tetragonal YTi2Rh3 (101) surface [P4/mmm], 8.8 Å film
functional: PBEsol
electronic density of states near the Fermi level (within about 0.2 eV): 0.896 states/eV per atom

monoclinic MoIr5 [C2/m]
functional: r2SCAN
E_f: -0.2 eV per atom

PdNi2 [P-3m1], (10-11) surface, 8.8 Å film
functional: PBEsol
surface energy σ: 2.1 J/m^2

monoclinic HgGeSe (010) surface [P21/m], 4.0 Å film
functional: HSE06
calculated energy band gap: 1.5 eV

monoclinic Sr2AuIn3 [Cm], neutral missing indium atom (V_In) (site 2 of 3), 24-atom cell, from the pure elements
functional: PET-OMat-S (machine-learned potential)
E_f: 1.2 eV

tetragonal MgAg2Cu (100) surface [I4/mmm], 6.0 Å film
functional: PBEsol
surface energy σ: 1.2 J/m^2

tistarite (Ti2O3)
functional: EV93
remark: doubtful: the average over energy may be far from the value at the Fermi level itself, and can even change the other way
electronic density of states near the Fermi level (within about 0.4 eV): 0.574 states/eV per atom

Cd5ZnS6 [Pm], neutral S vacancy (site 4 of 6), 24-atom cell, from the pure elements
functional: r2SCAN+D3(BJ)
remark: doubtful: it includes the strain energy of another functional's geometry
E_f: 3.4 eV

trigonal Rb2NaMnH6 [P-3m1], neutral missing manganese atom (V_Mn), 60-atom cell
functional: HISS
remark: doubtful
calculated largest gap near EF: 2.351 eV

hexagonal Nb3Ru3GeSi2 [P-62m]
functional: PET-MAD-S 1.6 (machine-learned potential)
atomic volume: 15 A^3/atom

cubic Rb2AgNiF6 [Fm-3m]
functional: r2SCAN+rVV10
magnetic moment per atom: 0.1 μB/atom

Pb2HfTiO6 [P-1], N substituting for O (site 6 of 6), 1 in 24
functional: LMBJ
total magnetization of the cell: 1 Bohr magnetons
maximum local spin moment: 0.570 Bohr magnetons